Task: estimate the r2SCAN+rVV10 result for praseodymium vanadate (PrVO4) [No. 14] (remark: 4f moments left out).
Answer: total magnetic moment per atom 0.00 μB per atom

Q: What does r2SCAN give for the (100) surface of CuAu-ordered In0.5Ga0.5P?
A: The surface formation energy is 0.78 J m⁻².

Task: estimate the r2SCAN result for the (211) surface of Mg2SnGeP4 [No. 82].
Answer: surface formation energy 0.90 J m⁻²

Q: What does the study of a defect (r2SCAN, along one configuration coordinate) give for Ti-site Fe (Fe_Ti) in PZT 60/40 (Pb5Zr3Ti2O15) [No. 8]?
A: The FWHM of the defect emission band at 300 K is 0.57 eV and the total Huang-Rhys (HR) factor of the defect centre is 11.5.

Task: estimate the r2SCAN result for MgGeTeO6 [No. 163].
Answer: self-trapped hole (STH) binding energy 0.76 eV and STH level depth 1.93 eV

Q: What does r2SCAN give for B2 NiGa?
A: The crystal density is 8.95 g/cm3, the energy relative to competing phases is 41 meV atom⁻¹, the E_coh is 4.11 eV atom⁻¹ and the electronic density of states at the Fermi level N(EF) is 0.40 per eV per atom.

Task: estimate the r2SCAN result for the (001) surface of β-cadmium diphosphide.
Answer: adsorption energy of the undissociated CH4 molecule with the r²SCAN meta-GGA -0.12 eV

Q: What does r2SCAN give for the (110) surface of Hf2Ge [No. 140] (slab: large)?
A: The E_ads(O) from r2SCAN is -3.29 eV.

Task: estimate the r2SCAN result for Fe5Al3Ge2 [Cmcm].
Answer: enthalpy of formation -0.11 eV atom⁻¹

Q: What does r2SCAN give for Gd8Al7MoO24 [No. 2]?
A: The enthalpy of formation is -3.46 eV atom⁻¹.

Task: estimate the HSE06 result for AgZn2InS4 [I-42m].
Answer: enthalpy of formation -0.75 eV atom⁻¹

Task: estimate the PBEsol result for Nb2Cr2C3 [No. 12].
Answer: shear elastic modulus 164 GPa and Young's modulus 406 GPa

Q: What does r2SCAN+rVV10 give for Rb2AuCd [No. 160]?
A: The total magnetic moment per atom is 0.00 μB per atom.

Task: estimate the optB86b-vdW result for HoO(NO3) [No. 39] (remark: 4f levels left out).
Answer: calculated band gap 2.77 eV

Q: What does r2SCAN give for ScPd5Te [P4/mmm]?
A: The crystal density is 9.58 g/cm3, the energy relative to competing phases is 17 meV atom⁻¹, the E_coh is 4.47 eV atom⁻¹ and the electronic density of states at the Fermi level N(EF) is 0.47 per eV per atom.

Task: estimate the HSE06 result for Mg2Cr3O8 [No. 186].
Answer: calculated smallest valence-to-conduction band separation at the same k-point 2.18 eV, crystal density 4.12 g/cm3 and energy relative to competing phases 82 meV atom⁻¹

Q: What does PBEsol give for the (103) surface of Sc5Pd2Ga5 [No. 71]?
A: The electron work function is 3.84 eV.

Q: What does r2SCAN give for the (0001) surface of C40 chromium disilicide (no spin)?
A: The electron work function is 4.17 eV.
Experiment gives CrSi2 (P6222) a work function of 3.78 eV.

Task: estimate the r2SCAN result for 3C-gallium monophosphide.
Answer: shallow-donor binding energy in the hydrogenic effective-mass approximation 37.8 meV, donor Bohr radius 16.4 Å and ε_static (point-charge screening) 11.4

Task: estimate the r2SCAN result for LiSc8In23 [No. 123].
Answer: mean atomic volume 22.3 Å³ per atom

Task: estimate the r2SCAN result for Cu2Ag [No. 139].
Answer: shear elastic modulus 30 GPa and Young's modulus 83 GPa

Task: estimate the the study of doping limits (r2SCAN+rVV10, against HSE06's band edges) result for Bi3SbTe6 [No. 11].
Answer: depth of the n-type pinning level below the bottom of the conduction band 0.09 eV

Task: estimate the r2SCAN result for CoCu [No. 166].
Answer: enthalpy of formation 0.07 eV atom⁻¹

Task: estimate the HSE06 result for zinc-blende ZnSe [No. 216].
Answer: calculated smallest valence-to-conduction band separation at the same k-point 2.42 eV and calculated Eg (with SOC) 2.28 eV
As measured, it has a band gap of 2.7 eV (zincblende, 298 K).